First-principles data

compound & symmetry & system & theory & remark & result & expt. \\
\hline
CuAuCs$_{2}$Se$_{2}$ & C2/m & - & PBEsol & - & Debye temperature from elastic constants 108.6 K & - \\
GaAlMgSe$_{2}$Te$_{2}$ & C2 & - & PET-OMat-S+D3(BJ) (machine-learned potential) & - & bulk elastic modulus 33 GPa & - \\
BaCaZn & C2/m & (110) surface, 8.5 Å film & WC & doubtful & vacuum work function 1.11 eV & - \\
AlCaSiN$_{3}$ & P2$_{1}$ & - & PBEsol & - & theoretical width of the largest electronic gap close to E$_{F}$ 3.318 eV; theoretical gap between the highest occupied and lowest unoccupied levels 3.318 eV & AlCaSiN3 (orthorhombic, Cmc21): band gap 4.91 eV \\
Zn$_{2}$Pd$_{2}$Ca & P4/mbm & point defect Ag$_\text{Pd}$, on 1 of 12 sublattice sites & r2SCAN+SOC & doubtful: it includes the strain energy of another functional's geometry & ΔE$_{sub}$ 1.23 eV & - \\
Ta4Ru2NiPdSn4 & I-4 & - & PBEsol & - & V/N 18.9 Å³/atom & - \\
In$_{2}$Se(11$\bar{2}$0) & P$\bar{3}$m1 & film thickness 8.1 Å & LDA & - & average DOS within approximately ±0.2 eV of the Fermi level 0.066 states/eV per atom & - \\
Nb2Sn3Pb & Fdd2 & - & r2SCAN & - & V/N 23.0 Å³/atom & - \\
NiIrSi(0 0 1) & P4/nmm & film thickness 11.9 Å & HSE06 & - & vacuum work function 5.27 eV & - \\
TiMo2W3PtAl & P1 & - & r2SCAN & - & ΔE$_{f}$ -0.18 eV atom⁻¹ & - \\
ZnCu$_{2}$SiSe$_{3}$Te & Cm & neutral point defect Zn$_\text{Si}$, 32-atom cell, μ$_{i}$ = μ$_{i}$(pure element) & r2SCAN+D3(BJ)-ATM & - & ΔE$_{f}$ -0.14 eV & - \\
ZrHf$_{3}$CN$_{3}$ & Pm$\bar{3}$m & point defect O$_\text{N}$, on 1 of 12 sublattice sites & r2SCAN & - & average DOS within approximately ±0.4 eV of the Fermi level 0.266 states/eV per atom & - \\